Calculated properties

At the LC-ωPBE-D3(BJ)/SMD//B3LYP-D4 level, acid hydrolysis of the Si–Cl bond in Si(OH)₃-Cl by aqueous H₃O⁺ (3 further explicit waters, etchant at 1 mol/L, associative path) (remark: this method missed its lab check; probably too high, as the hydronium must stay beside the bond) shows an activation free energy at 25 °C (largest rise from the reactants or any earlier minimum) of 71.1 kJ/mol and a log10(k_Eyring/s⁻¹) per bond at 25 °C with 1 mol/L etchant of 0.3.